At the r²SCAN+rVV10 level, a free-standing (100) film of 8 cation layers cut from tetragonal (P42/nmc) HfO2 (indexed on a 3.6 × 3.6 × 5.2 Å cell, with 3 × (O replaced by 2 F) on each face per 37 Å² cell) (remark: not checked against measurements; it may have no barrier to the lower form; only metastable) shows a mean bond length of F bound to 1 cation (at the face with the lower vacuum level) of 1.88 Å, a mean Bader charge of F bound to 1 cation (at the face with the lower vacuum level) of -0.64 e, a mean cation–F bond length for 2-coordinate F on the lower-vacuum-level side of 2.14 angstrom, an average Bader charge Q_B of fluorine with 2 neighbouring cations at the face where the vacuum level is lower of -0.75 e, a mean cation–O bond length for 3-coordinate O on the lower-vacuum-level side of 2.04 angstrom and an average Bader charge Q_B of oxygen with 3 neighbouring cations at the face where the vacuum level is lower of -1.29 e.